Computed values

SnCdSe2, sheet, +3% uniaxial strain along a shortest lattice vector by PBE => calculated smallest direct gap 1.497 eV
Ru4GeSi3 (R3), (0001) plane strained biaxially by +1.5% by HSE06 (remark: doubtful) => calculated smallest direct gap 0.721 eV
HfSi2N4 (Pm) by PBE => calculated smallest direct gap 2.490 eV
CsLiSO4 (P6_3) by HSE06@PBE => calculated smallest direct gap 7.175 eV